| Compound | Symmetry | System | Functional | Remark | Result |
|---|---|---|---|---|---|
| amorphous oxide of In and Ga in the atomic ratio 1:2 | - | Ga atom (bonded to 5 O; 3.47 Å from the defect) at interstitial H (charge -1; as H on metal; nearest metals In at 1.8 Å, In at 1.9 Å, Ga at 2.6 Å, Ga at 3.0 Å and Ga at 3.1 Å) | r2SCAN meta-GGA | such values missed their lab check; a learned potential made the glass; usually not the lowest form at this charge; includes a lasting rearrangement of the glass | ⁷¹Ga C_Q 11.4 MHz; quadrupolar asymmetry parameter ηQ 0.14 |
| ZrHfO4 | Pc | (N(O) + Sc(Hf)) complex, polar orthorhombic phase, Hf and Zr in alternate (001) planes, charge +2, on the O site with 2 Hf at 2.04 to 2.13 Å and 1 Zr at 2.17 Å, atom: N with 2 O at 1.47 Å, 1 Sc at 2.09 Å and 1 Hf at 2.26 Å, part of the defect | PBEsol ΔSCF on r2SCAN geometries | such values missed their lab check | ΔEB(N 1s) relative to N_O (q = -1) 5.48 eV |
| β-Ga2O3 | C2/m | (N(O) + Li(i)) complex, charge state 0, at the O site coordinated by 4 Ga at 1.87–2.07 Å | r2SCAN meta-GGA | - | Bader charge on a single Ga atom at 3.8 Å from the defect centre 1.89 e; Bader charge on a single O atom at 4.1 Å from the defect centre -1.30 e |
| otherwise H-terminated Si(110) | - | band of the Si-H stretch of SiH bonded to Ge and two Si (one mode per cell) at the reacting site after the step B2H6(g) → BH3* + BH3(g) (at two bonded surface atoms (bare Ge and bare Ge)), 1.3 nm² supercell | DFT (PBEsol) | not checked against measurements; the product may have lower forms | surface-normal component of the infrared intensity per cell 5.9 km/mol |
| unsupported (111) nanosheet comprising 6 cationic layers of m-Hf0.5Zr0.5O2 (P21/c) | - | Hf and Zr in alternate planes, bare, 2 Y on Hf sites and 1 O vacancy per 49 Å² cell, dopants in the second cation layer | LDA on r2SCAN+rVV10 geometries | not checked against measurements | solution energy E_sol with respect to C-type Y2O3 and monoclinic HfO2 0.097 eV per Y; doping-induced shift of the dopant-side vacuum level relative to the far-side vacuum level -0.72 eV |
| amorphous phase of In-Ga-Zn-O with 4:2:3 cation stoichiometry | - | O atom (bonded to 4 In; 2.92 Å from the defect) at an O vacancy (charge +2; the missing O was bonded to 1 In, 1 Ga and 1 Zn; nearest metals In at 2.3 Å, Zn at 2.7 Å, Zn at 2.7 Å, Ga at 3.2 Å and Ga at 3.4 Å) | HSE06 on r2SCAN geometries | such values missed their lab check; a learned potential made the glass; includes a lasting rearrangement of the glass | oxygen-17 quadrupolar coupling C_Q 3.05 MHz |
| clean TiO2(110) (rutile) | - | reaction Ti* + Hdmae(g) → Ti(dmae)* + H* (on O) (dmae = 2-dimethylaminoethoxide) at a top Ti atom (originally bonded to 5 O), surface unit cell of 1.15 nm² | HSE06-D3(BJ)//r2SCAN+rVV10 | not checked against measurements; sensitive to the slab's thickness | energy of reaction for ligand uptake -2.29 eV |
| an O vacancy with added NH near the interface of amorphous HfO2 on amorphous In2O3 | - | 0.0 Å into the amorphous HfO2 from interface 1 | HSE06 hybrid DFT | one site in one model; shallow levels aren't counted; the passivant doesn't stay bonded at the defect; the defect moves or rebonds away from this site; includes a wider rearrangement of the stack; a more oxidized form may be more stable; its depth differs with its charge | stable defect charge at EF − EV = 0, with EV that of a-In2O3 6 e |
| interstitial H in amorphous In-Zn oxide (In:Zn = 5:1) | - | Fermi level at the conduction band minimum, against ½H2 | DD-PBE0 | a learned potential made the glass; the activation energy is too high, to judge by measurements; some of HISS's saddles weren't converged | standard deviation among samples of the sum E_f(most stable site) + long-range Em, charge +1 0.08 eV |
| one Sr interstitial in carbon-doped oxide (SiCOH) with a methyl-to-Si ratio of 1/3 | - | mean of per-cell minimum-energy sites | r2SCAN+rVV10 on r2SCAN geometries | not checked against measurements; the glass is a bond-switching model | transition level ε(2+/0) measured from the VBM 3.84 eV |
| orthorhombic TiSi2 | Cmcm | I hopping between interstitial positions, resting state: I_Si + kicked-out Si | r2SCAN meta-GGA | not checked against measurements; the lowest interstitial has a host atom off its site, which may take a high barrier to reach; the small cell strains the interstitial, raising its energy; the small cell strains the saddle, raising its energy; a lower path may have been missed; reaching this path from the most stable site may cost more | activation energy for migration in the (010) plane neglecting zero-point energy 2.34 eV; ZPE-corrected diffusion barrier in the (010) plane 2.33 eV |
| hexagonal GaN | - | Nb(Ga) center, charge +1, spin 1/2, about C1 symmetry, nucleus: Ga with 4 N at 1.93 to 1.97 Å, 3.18 Å from the atom with the most spin | DD-PBE0 on HSE06 geometries | - | ⁶⁹Ga quadrupole coupling constant 13.3 MHz; ∫(ρ↑ − ρ↓) dV over the atom's Voronoi cell 0.010 electrons |